First-principles data

- Ga$_{2}$HfMo$_{2}$ in P4/mbm, no. 127: r2SCAN meta-GGA avg. Bader charge (Hf) 1.35 e, avg. Bader charge (Mo) -0.08 e, avg. Bader charge (Ga) -0.60 e
- purple plague (Al$_{2}$Au): r2SCAN meta-GGA avg. Bader charge (Au) -3.72 e, avg. Bader charge (Al) 1.86 e
- AsMgPd$_{5}$ in P4/mmm, no. 123: r2SCAN meta-GGA avg. Bader charge (Mg) 1.62 e, avg. Bader charge (Pd) -0.36 e, avg. Bader charge (As) 0.20 e
- Cl$_{6}$TlV in R$\bar{3}$, no. 148: r2SCAN+rVV10 avg. Bader charge (Tl) 0.84 e, avg. Bader charge (V) 2.00 e, avg. Bader charge (Cl) -0.47 e
- CrSb$_{2}$Se$_{6}$Tl$_{3}$ in C2/m, no. 12: r2SCAN+rVV10 avg. Bader charge (Tl) 0.53 e, avg. Bader charge (Cr) 1.27 e, avg. Bader charge (Sb) 1.03 e, avg. Bader charge (Se) -0.82 e
- KHgPS4 in P21/m: r2SCAN+rVV10 avg. Bader charge (K) 0.85 e, avg. Bader charge (Hg) 0.69 e, avg. Bader charge (P) 1.63 e, avg. Bader charge (S) -0.79 e
- GaLiN$_{2}$Sr in C2/m, no. 12: r2SCAN meta-GGA avg. Bader charge (Li) 0.86 e, avg. Bader charge (Sr) 1.46 e, avg. Bader charge (Ga) 1.44 e, avg. Bader charge (N) -1.88 e
- CsEuHgTe$_{3}$ in Cmcm, no. 63: r2SCAN+rVV10 avg. Bader charge (Cs) 0.78 e, avg. Bader charge (Eu) 1.54 e, avg. Bader charge (Hg) 0.02 e, avg. Bader charge (Te) -0.78 e